Computed values

Q: What does PET-MAD-S 1.6 (machine-learned potential) give for the AgCsF3(100) surface [I4/mcm, #140] (12.6 Å film) (remark: doubtful)?
A: The surface energy σ is 0.39 J/m².

Task: estimate the DFT-r2SCAN result for the GaInNAs(11-20) surface [R3m, #160] (3.8 Å film).
Answer: surface energy σ 0.58 J/m²

Task: estimate the DFT (LDA) result for the FeCo(110) surface [Pm-3m, #221] (6.0 Å film) (remark: doubtful: it includes the strain energy of another functional's geometry).
Answer: surface energy σ 3.14 J/m²

Task: estimate the DFT (LDA) result for the (11-20) surface of GaAlN2 [P3m1] (7.9 Å film) (remark: doubtful: it includes the strain energy of another functional's geometry).
Answer: surface energy σ 2.39 J/m²

Task: estimate the DFT-PBE result for the ordered Hf0.5Ti0.5O2(100) surface [I-4m2, #119] (3.9 Å film).
Answer: surface energy σ 0.61 J/m²

Q: What does WC give for the AlInBAs3(11-20) surface [P3m1, #156] (3.9 Å film) (remark: doubtful: it includes the strain energy of another functional's geometry)?
A: The surface energy σ is 0.41 J/m².

Task: estimate the DFT-PBEsol result for the rock-salt scandium nitride(001) surface [Fm-3m, #225] (11.2 Å film).
Answer: surface energy σ 1.34 J/m²

Task: estimate the PET-OMAD-S (machine-learned potential) result for the tetragonal diplatinum silicide(100) surface (9.8 Å film) (remark: doubtful).
Answer: surface energy σ 1.62 J/m²